First-principles data

When interstitial N in alpha-Al2O3 in R-3c (charge +3) is calculated with r²SCAN, the on-site IFC of N (softest axis) is 25.2 eV/Å², the intermediate principal value of the onsite force-constant tensor Φ_ii of the nitrogen atom is 25.2 eV/Å² and the N self-force constant along the stiffest principal axis is 41.5 eV/Å².